Calculated properties

When Sc₃AgZn₈ in No. 160 is calculated with r2SCAN meta-GGA, the nearest-neighbour Zn–Zn distance is 2.56 Å, the nearest-neighbour Sc–Zn distance is 2.97 Å and the nearest-neighbour Ag–Zn distance is 3.01 Å.
We ran r2SCAN meta-GGA on Sc₂AuAl₃ in No. 166 and found that its net magnetic moment μ is 0.09 μB/atom.
When YSc₂Hf in No. 12 is calculated with r2SCAN meta-GGA, the heat of formation is 0.08 eV per atom.
We ran r2SCAN meta-GGA on CaPd₃Rh₄O₁₂ in No. 204 and found that its average partial charge on calcium by Bader partitioning is 1.63 e, its average partial charge on palladium by Bader partitioning is 1.11 e, its average partial charge on rhodium by Bader partitioning is 1.58 e and its average partial charge on oxygen by Bader partitioning is -0.94 e.
We ran r2SCAN meta-GGA on Pt₂InGe in No. 57 and found that its Pt 5d orbital occupancy per atom is 9.0, its DOS-weighted average of E − EF over occupied Pt 5d states is -3.87 eV, its In 5s orbital occupancy per atom is 1.2, its DOS-weighted average of E − EF over occupied In 5s states is -5.94 eV, its In 5p orbital occupancy per atom is 1.9 and its DOS-weighted average of E − EF over occupied In 5p states is -3.92 eV.
When BaNiPdSn2 in I-4m2 is calculated with r2SCAN meta-GGA, the nearest-neighbour Ni–Sn distance is 2.61 Å, the nearest-neighbour Pd–Sn distance is 2.61 Å and the nearest-neighbour Ba–Ni distance is 3.64 Å.
When Y₂Pd₃ZnSi₄ in No. 115 is calculated with r2SCAN meta-GGA, the atomic volume is 17.1 A^3/atom.
When UV₂O₆ in No. 136 is calculated with r2SCAN+U, the E_above_hull is 52 meV/atom and the mass per unit volume is 6.92 g cm⁻³.
We ran r2SCAN+U shifted to the HSE06 gap on Li₄CoFeO₆ in No. 1 and found that its RI at 589 nm (vibration direction 59° from a) is 2.46, its principal refractive index at 589 nm (axis inclined 31° to c) is 2.77 and its refractive index at 589 nm in a direction 28° from the b axis is 3.08.
We ran r2SCAN meta-GGA on AcMg₂Ag in No. 63 and found that its electric field gradient Vzz at Ac is -13.6 ×10²¹ V/m², its asymmetry parameter of the electric field gradient at Ac is 0.82, its electric field gradient Vzz at Mg is 0.56 ×10²¹ V/m², its asymmetry parameter of the electric field gradient at Mg is 0.93, its absolute value of the nuclear quadrupole coupling constant of magnesium is 2.68 MHz and its highest pure quadrupole resonance frequency of magnesium is 0.716 MHz.
We ran r2SCAN meta-GGA on IrPt₆Zn in No. 12 and found that its absolute value of the spin moment μS at the Ir site (SOC included) is 0.12 μB and its total spin moment M_spin with spin–orbit coupling (SOC) is 0.29 μB per formula unit.
We ran r2SCAN meta-GGA on Tl3AgMo2O8 in P-3m1 and found that its valence-band separation Ev1 − Ev2 is 0.00 eV.
We ran r2SCAN+U shifted to the HSE06 gap on Sr₂TiVO₆ in No. 12 and found that its n∞ is 2.33, its high-frequency dielectric constant is 5.42, its n at 589 nm is 2.56, its threshold energy for direct absorption of 1 per micrometer is 2.39 eV, its calculated absorption edge offset above Eg is 0.66 eV and its threshold energy for direct absorption of 10 per micrometer is 2.49 eV.
When Sc₂Pd₃ in No. 63 is calculated with r2SCAN meta-GGA, the atomic volume is 17.1 A^3/atom.
When Sr₂Au₄SnSb₃ in No. 115 is calculated with r2SCAN+rVV10, the Sb 5s orbital occupancy per atom is 1.8, the DOS-weighted average of E − EF over occupied Sb 5s states is -9.83 eV, the Sb 5p orbital occupancy per atom is 3.9 and the DOS-weighted average of E − EF over occupied Sb 5p states is -3.55 eV.
When Y₄CSeS₂ in No. 10 is calculated with r2SCAN meta-GGA, the Y 4d partial density of states at the Fermi level per eV per Y atom is 0.47, the C 2p partial density of states at the Fermi level per eV per C atom is 0.080, the Se 4p partial density of states at the Fermi level per eV per Se atom is 0.065 and the S 3p partial density of states at the Fermi level per eV per S atom is 0.060.
We ran r2SCAN meta-GGA on La2Ag4GaAl3 in P-4m2 and found that its atomic volume is 21.3 A^3/atom.
When La₂Pt₂Zn in No. 127 is calculated with r2SCAN meta-GGA, the nearest-neighbour Pt–Pt distance is 2.90 Å, the nearest-neighbour La–Pt distance is 2.91 Å and the nearest-neighbour Pt–Zn distance is 3.02 Å.
When YScPdGa in No. 38 is calculated with r2SCAN meta-GGA, the Y 4d partial density of states at the Fermi level per eV per Y atom is 0.62, the Sc 3d partial density of states at the Fermi level per eV per Sc atom is 0.76, the Pd 4d partial density of states at the Fermi level per eV per Pd atom is 0.12, the Ga 4s partial density of states at the Fermi level per eV per Ga atom is 0.020 and the Ga 4p partial density of states at the Fermi level per eV per Ga atom is 0.55.
We ran r2SCAN meta-GGA on CaY₂Pd₄Ga₂ in No. 12 and found that its atomic volume is 20.6 A^3/atom.
When CsCeCo₂Cl₈ in No. 148 is calculated with r2SCAN+U+rVV10, the heat of formation is -1.75 eV per atom.
When C10H14B2CdCl4N2O4 in P-1 is calculated with r2SCAN+rVV10, the a-axis hole effective mass is 1.0 m0 and the mh* (4° from b*) is 26 m0.
We ran r2SCAN meta-GGA on Sc₂MgAu₄Zn in No. 166 and found that its N(EF) with SOC is 0.45 per eV per atom.
We ran r2SCAN meta-GGA on Hf₂Zr₂Co₂In₅ in No. 10 and found that its highest spin moment in any atom-centred sphere is 0.98 μB.